First-principles data

| Compound | Space group | System | Theory | Remark | Result | experiment |
|---|---|---|---|---|---|---|
| La₄CaN₄(101) surface | I4/m | 8.9 Å film | DFT-LDA | - | work function 2.52 eV | - |
| rock-salt SrO | Fm-3m | Rb substituting for Sr, 1 in 16 | DFT (PBEsol) | - | energy of substitution 4.68 eV | - |
| SiGe(001) surface | P4₁22 | 12.5 Å film, hydrogen-capped | HISS | - | theoretical Eg 1.91 eV | Si0.5Ge0.5 (alloy, amorphous): optical gap 1.45 eV (film, hydrogenated a-Si,Ge:H, about 50 at.% Ge, glow discharge, Tauc plot) |
| TaAs(101̄0) surface | P6₃/mmc | 8.7 Å film | HLE17 | - | work function 5.28 eV | - |
| Cu₅Ag₄(001) surface | P1̄ | 5.8 Å film | HSE06 hybrid DFT | doubtful: it includes the strain energy of another functional's geometry | surface energy σ 0.98 J m⁻² | - |
| scheelite-type CaMoO4 | I41/a | Ga substituting for Mo, 1 in 4 | r2SCAN meta-GGA | - | total magnetization of the cell 3 μB; largest local magnetic moment (spin contribution) 0.582 μB | - |
| Co2PtPd | P4/mmm | - | PBEsol+DMFT | - | long-time d-shell moment in the paramagnet (maximum over sites) 1.840 μB; max. instantaneous d moment 1.962 μB | - |
| Y₄N₂Te₃(010) surface | C2/m | 4.0 Å film | r2SCAN meta-GGA | - | ionisation energy 5.78 eV | - |
| SnPbK₂As₂ | P3m1 | neutral arsenic-on-tin antisite defect (As_Sn), 24-atom cell | r2SCAN+rVV10 | doubtful: the moment doesn't fit the electron count, so bands are partly filled on this k-mesh | total magnetization of the cell 0.556 μB; largest local magnetic moment (spin contribution) 0.110 μB | - |
| Pd₃Mn₂ | I4/mmm | - | DFT (PBEsol) | not the ground state | bulk modulus 161 GPa | - |
| TaMoRh3Co3 | P-6m2 | neutral Mo-on-Co antisite, 24-atom cell, from the pure elements | HSE06 hybrid DFT | doubtful: it includes the strain energy of another functional's geometry | formation energy E_f 0.90 eV | - |
| Cu₂Y₂Te | P6̄m2 | - | HSE06 hybrid DFT | - | DOS near EF (about ±0.4 eV) 0.482 states/eV per atom | - |